First-principles data

compound & symmetry & functional & bulk interlayer spacing [Å] & closest interlayer contact distance [Å] \\
\hline
Sr3Cu & Cmcm & r²SCAN+rVV10 & 7.06 & 4.34 \\
C$_{18}$H$_{10}$CuN$_{4}$O$_{4}$ & P$\bar{1}$ & r²SCAN+rVV10 & 13.23 & 2.04 \\
cobalt(II) thiocyanate & C2/m & r²SCAN+rVV10 & 5.81 & 3.55 \\
ScPSe$_{3}$S & P$\bar{1}$ & r²SCAN+rVV10 & 6.78 & 3.58 \\
C$_{9}$H$_{4}$MnN$_{2}$O$_{4}$ & P2$_{1}$/c & r²SCAN+rVV10 & 7.57 & 1.73 \\
vanadium(V) oxide & P2$_{1}$/c & r²SCAN+rVV10 & 3.67 & 2.89 \\
AuAsTe & P-1 & r²SCAN+rVV10 & 5.82 & 3.38 \\
BaFe2Cl8 & C2/c & r²SCAN+U+rVV10 & 7.12 & 3.50 \\
CaP$_{15}$ & P$\bar{1}$ & r²SCAN+rVV10 & 11.03 & 3.14 \\
NbTe3 & P21/m & r²SCAN+rVV10 & 9.98 & 4.05 \\
Sr$_{3}$Ga$_{2}$ & I4/mmm & r²SCAN+rVV10 & 11.10 & 4.48 \\
La(NO3)3 & P21/c & r²SCAN+rVV10 & 10.97 & 2.91 \\
HfBi & Pmmn & r²SCAN+rVV10 & 7.86 & 4.08 \\
BaNiIn & P2$_{1}$/m & r²SCAN+rVV10 & 7.87 & 4.36 \\
Y$_{7}$C$_{3}$OI$_{6}$ & Pmma & r²SCAN+rVV10 & 10.83 & 3.82 \\
Al(OH)3 & P21/c & r²SCAN+rVV10 & 4.60 & 2.00 \\